Q: What does HSE06@PBE give for the (10-10) surface of trigonal Ga<sub>2</sub>AlIn<sub>3</sub>N<sub>6</sub> [P31m] (15.2 Å film)?
A: The electron affinity (EA) is 4.41 eV.